Mo2C on an InP(100) substrate
functional: r2SCAN
interfacial energy σ: 1.17 J/m2

MoSi2 on a Ga2AsSb(001) substrate
functional: r2SCAN
interfacial energy σ: 1.79 J/m2

Al on an AlGaAs2(110) substrate
functional: r2SCAN
interfacial energy σ: 0.970 J/m2

Ag–Co bimetal interface
functional: r2SCAN
interfacial energy γ: 1.13 J/m2
interfacial work of separation: 2.19 J/m2